Simulation summary

At the DFT (PBEsol) level, Lu5Pt3 [P63/mcm] (r2SCAN structure) shows an average Fermi velocity of 2.96 ×10⁵ m/s.

According to HSE06 hybrid DFT, SnP [I4mm] (r2SCAN structure) has an average Fermi velocity of 15.3 ×10⁵ m/s.

At the HSE06 hybrid DFT level, MgCu2-type SrAl$_2$ (r2SCAN structure) shows an average Fermi velocity of 8.60 ×10⁵ m/s.

At the DFT (PBEsol) level, HfCoAs [Pnma] (r2SCAN structure, axes b < a < c) (remark: its Fermi surface is small, so slight doping could change this greatly) shows an average Fermi velocity of 2.42 ×10⁵ m/s.

According to r²SCAN + spin-orbit coupling, Mg3Ir [P63/mmc] (r2SCAN structure) has an average Fermi velocity of 6.96 ×10⁵ m/s.

According to DFT (PBEsol), SrZn$_5$ [Pnma] (r2SCAN structure, axes b < c < a) has an average Fermi velocity of 5.58 ×10⁵ m/s.

According to HSE06 hybrid DFT, Zr$_5$Sn$_3$Si [P6$_3$/mcm] (r2SCAN structure) has an average Fermi velocity of 4.48 ×10⁵ m/s.

At the DFT (PBEsol) level, Li$_2$RhAl [F$\bar{4}$3m] (r2SCAN structure) shows an average Fermi velocity of 8.32 ×10⁵ m/s.

At the DFT (PBEsol) level, MgAlSi [Pnma] (r2SCAN structure, axes b < a < c) shows an average Fermi velocity of 9.30 ×10⁵ m/s.

According to r²SCAN + spin-orbit coupling, Sc$_2$Pt [Pnma] (r2SCAN structure, axes b < a < c) has an average Fermi velocity of 1.53 ×10⁵ m/s.

At the r²SCAN + spin-orbit coupling level, BiPtSe [P2$_1$3] (r2SCAN structure) shows an average Fermi velocity of 4.82 ×10⁵ m/s.

At the LAK level, Sr$_2$Pt$_2$Cd [Immm] (r2SCAN structure, axes a < b < c) shows an average Fermi velocity of 7.19 ×10⁵ m/s.